First-principles data

Fe₃SSe₂ (P6₃/mmc); GGA-PBE; formation energy -0.12 eV/atom
Zr2TiMoN4 (I-4m2), +1% biaxial strain in the (001) plane; LDA; density of states within about 0.2 eV of the Fermi level 0.572 states/eV per atom
In2GaSb3 (Imm2); GGA-PBEsol; density 5.655 g/cm³; mean distance to the nearest neighbour 2.709 Å; lattice constant a 4.514 Å; lattice constant b 13.54 Å; lattice constant c 6.387 Å; mean distance from the Sb site to its 4 nearest neighbours 2.766 Å
Cu₃NbTi₂ (P3m1), at 15 GPa; SevenNet-0 (machine-learned potential); volume 13.2 Å³/atom
chromium orthovanadate (Cmmm), -1% uniaxial strain along [001]; GGA-PBE; magnetic moment 0.50 μB/atom
ordered Sn₀.₅Si₀.₅O₂ (P3̄m1); GGA-PBE (remark: doubtful); calculated smallest direct gap 1.704 eV
BiSbSeTe₂, two-dimensional crystal; GGA-PBEsol (remark: doubtful: it includes the strain energy of another functional's geometry); formation energy -0.20 eV/atom
CoFe₂Mn₂Ni₃ (P4mm); MEAM (force field); volume 11.5 Å³/atom